{"compound": "intermetallic La2Ni3Pd3Au", "space_group": "Cm", "method": "GGA-PBEsol", "remark": "doubtful: the cell and its end members may not have kept one structure", "alloy formation enthalpy from the Fmmm parent compounds La2Ni3Pd4 and La2Ni3Au4 [meV per atom]": -10.16}
{"compound": "intermetallic La2Ni3Pd2Au2", "space_group": "Fmm2", "method": "MS-PBEl", "remark": "doubtful: it includes the strain energy of another functional's geometry", "alloy formation enthalpy from the Fmmm parent compounds La2Ni3Pd4 and La2Ni3Au4 [meV per atom]": -22.26}